| crystal | case | theory | remark | ²⁷Al isotropic hyperfine coupling constant [MHz] | ²⁷Al dipolar hyperfine coupling b (A∥ = a_iso + 2b) [MHz] |
|---|---|---|---|---|---|
| α-Al₂O₃ | H-H pair (Hᵢ–Hᵢ), charge -1, spin 1/2, about C1 symmetry, nucleus: Al with 6 O at 1.87 to 2.00 Å and 1 H at 1.91 Å, 1.91 Å from the atom with the most spin | HSE06 | this charge is never the stable one; the isotropic part lacks core polarization | -28.2 | 3.24 |
| w-AlN | Mg dopant on an Al site (Mg_Al), charge 0, spin 1/2, about C3v symmetry, nucleus: Al with 4 N at 1.84 to 1.91 Å, 3.78 Å from the atom with the most spin, mean of 6 alike | r2SCAN on HSE06 geometries | the isotropic part lacks core polarization | -2.35 | 0.24 |